DFT results

formula	space group	observed	method	r²SCAN energy gap with spin-orbit interaction [eV]
tetragonal AgBiF4	I41/amd	-	r2SCAN + spin-orbit coupling	2.80
triclinic C26H24Cl6Ga2P2	P-1	-	r2SCAN + spin-orbit coupling	4.11
C14H14N2Na2O5	Pc	-	r2SCAN + spin-orbit coupling	2.94
monoclinic KSr3Br7	C2/m	-	r2SCAN + spin-orbit coupling	4.51
rutile TiO2	P42/mnm	band gap 3.1 eV (rutile, nominal reported gap)	r2SCAN + spin-orbit coupling	2.22
orthorhombic PbZnO2	Pmn21	-	r2SCAN + spin-orbit coupling	2.61
monoclinic C8H16N2S4	P21/c	-	r2SCAN + spin-orbit coupling	3.42
monoclinic Cs2P3Se6	P21/c	-	r2SCAN + spin-orbit coupling	1.62